DFT results

When interstitial Ir diffusion in Zr [P63/mmc] is calculated with r²SCAN, the magnetic moment of Ir (in the lowest state) is 0 μB, the relaxation volume (in the lowest state) is 20.9 Å³ and the shortest Ir-Zr distance (in the lowest state) is 2.54 Å.